Computed values

We ran PBEsol on a nanosheet of BiSbSe3 and found that its EA is 5.17 eV.
We ran PBEsol on TaTi3Si3Ge (Pm) and found that its a-axis lattice constant is 4.417 angstrom, its unit cell dimension b is 3.580 angstrom, its unit-cell parameter c is 7.517 angstrom, its mass density is 6.725 g/cm^3, its average nearest-neighbour interatomic distance is 2.575 angstrom and its β angle of the conventional unit cell is 90.09 deg.